Computed values

| crystal | case | functional | remark | ¹⁷O C_Q [MHz] |
|---|---|---|---|---|
| InGaZnO₄ (amorphous, quench rate = 270 K/ps) | O atom (bonded to 1 Ga and 2 Zn; 3.33 Å from the defect) at an O vacancy holding two H (charge +2; as one H on metal and a hydroxyl; the missing O was bonded to 2 In and 2 Ga; nearest metals Ga at 1.8 Å, In at 2.0 Å, Ga at 2.4 Å, In at 2.6 Å and In at 3.7 Å) | LAK on r2SCAN geometries | such values missed their lab check; a learned potential made the glass | 5.17 |